{"formula": "hexagonal SrNiO3", "sg": "P63mc", "case": "(10-10) face, t_film = 4.6 Å", "xc": "r2SCAN+rVV10", "surface energy [J/m²]": 0.9}
{"formula": "tetragonal Nb2W", "sg": "I4/mmm", "case": "(001) face, t_film = 9.7 Å", "xc": "DFT-LDA", "remark": "doubtful: it includes the strain energy of another functional's geometry", "surface energy [J/m²]": 3.0}
{"formula": "rhombohedral WRuNiSi3", "sg": "R3m", "case": "(11-20) face, t_film = 7.8 Å", "xc": "MACE-MPA-0 (machine-learned potential)", "surface energy [J/m²]": 1.6}
{"formula": "tetragonal AgAl4", "sg": "I4/mmm", "case": "(101) face, t_film = 11.4 Å", "xc": "EAM (force field)", "surface energy [J/m²]": 1.1}